DFT results

HSE06 run on BaCaGeS4 in P21/m, point defect Cl_S (site 1 of 3), 1 of 16 replaced finished: calculated widest gap near the Fermi level = 1.398 eV, calculated gap between filled and empty levels = 1.398 eV, net spin moment of the cell = 1 μB, largest spin moment on one atom = 0.222 μB